Formula	Symmetry	Case	Theory	Result
4H-SiC	P6₃mc	(Ti_Si + Cl_C) complex, 4H, charge state -1, spin 1, kk configuration on C and Si sites, near-Cs symmetry	HSE06	combined contribution of all carbon atoms to the net spin magnetisation 0.29 electrons; combined contribution of all chlorine atoms to the net spin magnetisation 0.07 electrons; combined contribution of all silicon atoms to the net spin magnetisation 0.34 electrons; combined contribution of all titanium atoms to the net spin magnetisation 1.30 electrons
diamond (carbon)	-	Mn on a lattice site, charge: 0 e, spin state: S = 1/2, approximate point group: -42m (D_2d)	DD-PBE0 on HSE06 geometries	combined contribution of all carbon atoms to the net spin magnetisation -0.04 electrons; combined contribution of all manganese atoms to the net spin magnetisation 1.04 electrons